[r2SCAN-D4//ωB97X-D3(BJ)] gas-phase ligand exchange between HfCl₄ and BH₃ to form HfHCl₃ and BH₂Cl (remark: not checked against measurements): ΔH_r(T = 298 K) = 101.7 kJ mol⁻¹
[ωB97M-V//ωB97X-D3(BJ)] gas-phase ligand exchange between TaF₅ and Si₂H₆ to form TaHF₄ and SiH₃SiH₂F (remark: not checked against measurements): ΔH_r(T = 298 K) = 52.9 kJ mol⁻¹, reaction Gibbs energy Δ_rG at 100 °C and 1 bar = 42.9 kJ mol⁻¹, reaction Gibbs energy Δ_rG at 200 °C and 1 bar = 40.4 kJ mol⁻¹, reaction Gibbs energy Δ_rG at 300 °C and 1 bar = 37.8 kJ mol⁻¹, reaction Gibbs energy Δ_rG at 400 °C and 1 bar = 35.3 kJ mol⁻¹